| formula | method | shortest film–substrate distance [Å] | interface dipole [eV] |
|---|---|---|---|
| Ti3Al(10-10) [P6_3/mmc] on top of Pb2O3(10-2) [P2_1/c] | r²SCAN+rVV10 | 1.79 | -0.801 |